At the rev-vdW-DF2 level, B absorbed interstitially just under the Al-terminated (001) surface of CuAl$_2$ (θ phase) (1.4 boron atoms per nm², in the most stable of the sites lying 2.15 to 4.3 Å under the surface) shows a vibrational frequency of B in the fixed host (lowest of three modes) of 376 cm⁻¹, a vibrational frequency of B in the fixed host (middle of three modes) of 397 cm⁻¹ and a vibrational frequency of B in the fixed host (highest of three modes) of 655 cm⁻¹. According to rev-vdW-DF2, subsurface B (interstitial) at stepped Mo(321) (1.8 boron atoms per nm², in the most stable of the sites lying 2.15 to 4.3 Å under the surface) has a vibrational frequency of B in the fixed host (lowest of three modes) of 563 cm⁻¹, a vibrational frequency of B in the fixed host (middle of three modes) of 566 cm⁻¹ and a vibrational frequency of B in the fixed host (highest of three modes) of 902 cm⁻¹.